DFT results

formula, space group, system, method, remark, result, experiment
In2AlAs3, P3m1, -, DFT-r2SCAN, doubtful: it includes the strain energy of another functional's geometry, energy of formation -0.4 eV/atom, -
tetragonal TlInClBr, P4mm, -, PBE0, -, calculated smallest direct gap 3.089 eV, -
trigonal Fe2Rh3In, P-3m1, -, PET-OMat-S (machine-learned potential), -, shear modulus (Hill average) 62.18 GPa; Young's modulus (Hill average) 165.9 GPa; elastic constant C11 275.3 GPa; elastic constant C12 130.8 GPa; elastic constant C13 107.5 GPa; elastic constant C33 258.9 GPa, -
hexagonal cadmium telluride, -, -, DFT-r2SCAN, -, hole mass (harmonic mean over directions) 0.245 m_e; shear modulus (Hill average) 14.06 GPa; Young's modulus (Hill average) 37.82 GPa; elastic constant C11 60.25 GPa; elastic constant C12 33.35 GPa, "CdTe (F-43m): shear modulus = 13.9 GPa (polycrystal); CdTe (phase not stated): Young's modulus = 35.9 GPa (polycrystal, 77 K, hot-pressed Irtran); CdTe (zincblende, F-43m): hole mass = 0.66 m_e"
hexagonal RhCo4Ag, P-6, -, RPBE, -, volume 13 Å³/atom, -
hexagonal WMoO4, P-6m2, -, PBE+U+D3(BJ), doubtful, elastic constant C44 9.79 GPa; Poisson's ratio (Hill average) 0.270, -
monoclinic InGa5Al2Sb8, Cm, -, PET-OMat-S+D3(BJ) (machine-learned potential), -, bulk modulus 50 GPa, -
orthorhombic CdSnO2, Pmm2, -, DFT (LDA), doubtful: it includes the strain energy of another functional's geometry, energy of formation -1.1 eV/atom, -
rhombohedral HfTi3N4, R-3m, uniaxial strain ε = +2% along [0001], GFN1-xTB (tight binding), -, "energy relative to the unstrained cell 3.288 meV/atom; uniaxial stress, positive in tension 5.554 GPa", -
tetragonal Ba2ZrRuO6, I4/mmm, lattice fixed to that of Sr2ZrRuO6, DFT-PBE, -, mean distance to the nearest neighbour 2.163 Å; mean distance from the Ba site to its 12 nearest neighbours 2.864 Å, -
tetragonal Sr2TiSnO6, P4/m, "(110) plane strained biaxially by -2.25%, remaining dimensions unchanged", DFT-PBE, -, "hole mass (harmonic mean over directions) 1.097 m_e; energy relative to the unstrained cell 17.46 meV/atom; mean in-plane stress, positive in tension -9.746 GPa", -
orthorhombic stannous fluoride, -, -, DFT-PBE, -, energy of formation -2.3 eV/atom, "SnF2 (C2/c): formation enthalpy = -648.5 kJ/mol, or -2.24 eV/atom (298.15 K)"